Q: What does PBEsol on HSE06 geometries give for a defect pair of substitutional calcium on the aluminum site and substitutional scandium on the aluminum site (CaAl–ScAl) in AlN (charge +1, spin 1, about Cs symmetry, nucleus: Sc with 4 N at 2.02 to 2.08 Å, part of the defect, 4.7 Å from the atom with the most spin) (remark: not checked against measurements)?
A: The quadrupole coupling eQVzz/h of ⁴⁵Sc is -12.6 MHz.